Calculated properties

crystal, space group, method, remark, result
12R-Ru3ZrBa4O12, -, r2SCAN, the magnetic order is undecided, largest site-resolved magnetic moment 1.11 Bohr magnetons; μ_0M_s 0.00 T
GaMnV6, Pm-3, r2SCAN, -, volume 13.2 Å³/atom